Calculations on Mg on Si's site next to Si on C's site in 4H-SiC in P63mc (4H polytype, charge -1, spin 1/2, on the quasi-cubic site of C and the quasi-cubic site of Si, about C3v symmetry, nucleus: Si with 4 C at 1.90 to 1.91 Å, 3.26 Å from the atom with the most spin) with DFT-HSE06 yield a net unpaired spin inside the atomic Voronoi polyhedron of 0.006 electrons, a s-projected spin magnetization within the atom's PAW sphere of 0.003 electrons and a l = 1 component of the spin population in the atom's PAW sphere of -0.001 electrons.